Simulation summary

Al–In pair (neutral atoms, isolated), pair energy minus the sum of the isolated-atom energies, lowest state found; scalar-relativistic MP2 (remark: not checked against measurements); interaction energy at a separation of 1.8 Å: 3.621 eV; interaction energy at a separation of 2 Å: 0.750 eV; interaction energy at a separation of 2.2 Å: -0.586 eV; interaction energy at a separation of 2.4 Å: -1.091 eV
m-hafnium(IV) oxide, carbon interstitial, at the energy minimum of the migration path; r2SCAN meta-GGA (remark: a rival form or path lies close; not checked against measurements); relaxation volume at charge -2, Fermi level at the top of the valence band: 13.1 Å³; relaxation volume in charge state -2 with the Fermi level at the conduction band minimum: 11.3 Å³